Simulation summary

When gaseous ZnH(OtBu) (name: (tert-butoxo)hydridozinc) is calculated with binary-encounter-Bethe (BEB) theory on G0W0 levels//ωB97X-D3(BJ) (remark: not checked against measurements), the electron energy at the peak of the ionisation cross section is 82 eV.

We ran binary-encounter-Bethe (BEB) theory on G0W0 levels//ωB97X-D3(BJ) on gaseous SiBr(OMe) (name: bromo(methoxo)silicon) (remark: not checked against measurements) and found that its electron energy at the peak of the ionisation cross section is 67 eV.

We ran binary-encounter-Bethe (BEB) theory on G0W0 levels//ωB97X-D3(BJ) on gaseous Si(NH2)(NMe2) (name: amido(dimethylamido)silicon) (remark: not checked against measurements) and found that its electron energy at the peak of the ionisation cross section is 70 eV.

We ran binary-encounter-Bethe (BEB) theory on G0W0 levels//ωB97X-D3(BJ) on gaseous SiCl2(NMe2)2 (name: dichlorobis(dimethylamino)silane) (remark: not checked against measurements) and found that its electron energy at the peak of the ionisation cross section is 72 eV.

When gaseous TePh2 (name: diphenyltellurium) is calculated with binary-encounter-Bethe (BEB) theory on G0W0 levels//ωB97X-D3(BJ) (remark: not checked against measurements), the electron energy at the peak of the ionisation cross section is 67 eV.

When gaseous ZnH(OEt) (name: ethoxohydridozinc) is calculated with binary-encounter-Bethe (BEB) theory on G0W0 levels//ωB97X-D3(BJ) (remark: not checked against measurements), the electron energy at the peak of the ionisation cross section is 86 eV.

When gaseous As(NHMe)3 (name: tris(methylamino)arsine) is calculated with binary-encounter-Bethe (BEB) theory on G0W0 levels//ωB97X-D3(BJ) (remark: not checked against measurements), the electron energy at the peak of the ionisation cross section is 72 eV.

We ran binary-encounter-Bethe (BEB) theory on G0W0 levels//ωB97X-D3(BJ) on gaseous iPrCpH (name: 1-isopropylcyclopentadiene) (remark: not checked against measurements) and found that its electron energy at the peak of the ionisation cross section is 72 eV.

We ran binary-encounter-Bethe (BEB) theory on G0W0 levels//ωB97X-D3(BJ) on gaseous GaMe(OMe)2 (name: dimethoxo(methyl)gallium) (remark: not checked against measurements) and found that its electron energy at the peak of the ionisation cross section is 82 eV.

We ran binary-encounter-Bethe (BEB) theory on G0W0 levels//ωB97X-D3(BJ) on gaseous TeHPh (name: hydrido(phenyl)tellurium) (remark: not checked against measurements) and found that its electron energy at the peak of the ionisation cross section is 64 eV.

We ran binary-encounter-Bethe (BEB) theory on G0W0 levels//ωB97X-D3(BJ) on gaseous GeCl(NMe2)2 (name: chlorobis(dimethylamido)germanium) (remark: not checked against measurements) and found that its electron energy at the peak of the ionisation cross section is 70 eV.

When gaseous In(NMe2)2 (name: bis(dimethylamido)indium) is calculated with binary-encounter-Bethe (BEB) theory on G0W0 levels//ωB97X-D3(BJ) (remark: not checked against measurements), the electron energy at the peak of the ionisation cross section is 72 eV.

We ran binary-encounter-Bethe (BEB) theory on G0W0 levels//ωB97X-D3(BJ) on gaseous AlCl2(NMe2) (name: dichloro(dimethylamido)aluminium) (remark: not checked against measurements) and found that its electron energy at the peak of the ionisation cross section is 70 eV.

We ran binary-encounter-Bethe (BEB) theory on Hartree-Fock orbitals with an ωB97M-V threshold on gaseous Al(OH)(Me-amd)2 (name: bis(N,N'-dimethylacetamidinato)(hydroxo)aluminium) (remark: not checked against measurements) and found that its electron energy at the peak of the ionisation cross section is 78 eV.

We ran binary-encounter-Bethe (BEB) theory on G0W0 levels//ωB97X-D3(BJ) on gaseous SnBrI3 (name: bromotriiodotin) (remark: not checked against measurements) and found that its electron energy at the peak of the ionisation cross section is 54 eV.

When gaseous SiMe2Br2 (name: dibromodimethylsilane) is calculated with binary-encounter-Bethe (BEB) theory on G0W0 levels//ωB97X-D3(BJ) (remark: not checked against measurements), the electron energy at the peak of the ionisation cross section is 64 eV.

We ran binary-encounter-Bethe (BEB) theory on G0W0 levels//ωB97X-D3(BJ) on gaseous AlF3(thf) (name: trifluoro(tetrahydrofuran)aluminium) (remark: not checked against measurements) and found that its electron energy at the peak of the ionisation cross section is 93 eV.

We ran binary-encounter-Bethe (BEB) theory on G0W0 levels//ωB97X-D3(BJ) on gaseous Bi(OH)3 (name: trihydroxobismuth) (remark: not checked against measurements) and found that its electron energy at the peak of the ionisation cross section is 82 eV.

When gaseous SiF(NHMe) (name: fluoro(methylamido)silicon) is calculated with binary-encounter-Bethe (BEB) theory on G0W0 levels//ωB97X-D3(BJ) (remark: not checked against measurements), the electron energy at the peak of the ionisation cross section is 78 eV.

We ran binary-encounter-Bethe (BEB) theory on G0W0 levels//ωB97X-D3(BJ) on gaseous GeH2(NH2)2 (name: diaminogermane) (remark: not checked against measurements) and found that its electron energy at the peak of the ionisation cross section is 70 eV.

We ran binary-encounter-Bethe (BEB) theory on G0W0 levels//ωB97X-D3(BJ) on gaseous Te(OH)(OtBu) (name: (tert-butoxo)(hydroxo)tellurium) (remark: not checked against measurements) and found that its electron energy at the peak of the ionisation cross section is 73 eV.

We ran binary-encounter-Bethe (BEB) theory on G0W0 levels//ωB97X-D3(BJ) on gaseous AlCl3(PMe3) (name: trichloro(trimethylphosphine)aluminium) (remark: not checked against measurements) and found that its electron energy at the peak of the ionisation cross section is 68 eV.

When gaseous BMe2(CH2Ph) (name: (benzyl)dimethylborane) is calculated with binary-encounter-Bethe (BEB) theory on G0W0 levels//ωB97X-D3(BJ) (remark: not checked against measurements), the electron energy at the peak of the ionisation cross section is 70 eV.

We ran binary-encounter-Bethe (BEB) theory on G0W0 levels//ωB97X-D3(BJ) on gaseous Mg(OAc) (name: (acetato)magnesium) (remark: not checked against measurements) and found that its electron energy at the peak of the ionisation cross section is 74 eV.

When gaseous AlMe(OH) (name: hydroxo(methyl)aluminium) is calculated with binary-encounter-Bethe (BEB) theory on G0W0 levels//ωB97X-D3(BJ) (remark: not checked against measurements), the electron energy at the peak of the ionisation cross section is 68 eV.

When gaseous BCl2(NEtMe) (name: dichloro(ethylmethylamino)borane) is calculated with binary-encounter-Bethe (BEB) theory on G0W0 levels//ωB97X-D3(BJ) (remark: not checked against measurements), the electron energy at the peak of the ionisation cross section is 72 eV.

When gaseous TeMe2 (name: dimethyltellurium) is calculated with binary-encounter-Bethe (BEB) theory on G0W0 levels//ωB97X-D3(BJ) (remark: not checked against measurements), the electron energy at the peak of the ionisation cross section is 60 eV.

We ran binary-encounter-Bethe (BEB) theory on G0W0 levels//ωB97X-D3(BJ) on gaseous Te(NH2) (name: amidotellurium) (remark: not checked against measurements) and found that its electron energy at the peak of the ionisation cross section is 56 eV.

We ran binary-encounter-Bethe (BEB) theory on G0W0 levels//ωB97X-D3(BJ) on gaseous SiH3Et (name: ethylsilane) (remark: not checked against measurements) and found that its electron energy at the peak of the ionisation cross section is 67 eV.

We ran binary-encounter-Bethe (BEB) theory on Hartree-Fock orbitals with an ωB97M-V threshold on gaseous SbCl3(thf) (name: trichloro(tetrahydrofuran)antimony) (remark: not checked against measurements) and found that its electron energy at the peak of the ionisation cross section is 74 eV.

We ran binary-encounter-Bethe (BEB) theory on G0W0 levels//ωB97X-D3(BJ) on gaseous GaMe(NH3) (name: ammine(methyl)gallium) (remark: not checked against measurements) and found that its electron energy at the peak of the ionisation cross section is 68 eV.

When gaseous AlMe2(CH2SiMe3) (name: dimethyl(trimethylsilylmethyl)aluminium) is calculated with binary-encounter-Bethe (BEB) theory on G0W0 levels//ωB97X-D3(BJ) (remark: not checked against measurements), the electron energy at the peak of the ionisation cross section is 67 eV.